The (110) surface of LiCuO (I4/mmm) (12.0 Å film) was studied in DFT-PBEsol (remark: doubtful: it includes the strain energy of another functional's geometry), where its γ_surf equals 0.4 J/m2.
Within DFT-HSE06, InAlAsSb (P3m1) is found to have a computed largest energy gap near the Fermi level of 0.806 eV and a computed HOMO-LUMO energy gap ΔE_HL of 0.806 eV.
Within DFT-PBEsol, L1₁-ordered PtCu is found to have a density of states within about 0.4 eV of the Fermi energy of 0.515 states/eV per atom.
Within rVV10, a neutral missing scandium atom (v(Sc)) (next to 3 Se and 3 Te) in GeSc₂Se₂Te₂ (R3m) (pure-element reservoirs, 28-atom supercell) is found to have a formation enthalpy of 3.2 eV.